Calculated properties

zinc-blende AlP (space group F-43m), interstitial Pt / DD-RSH-CAM / minimum Pt–P interatomic distance in charge state +2 2.17 Å / minimum Pt–P interatomic distance in charge state +1 2.32 Å / minimum Pt–P interatomic distance in charge state 0 2.38 Å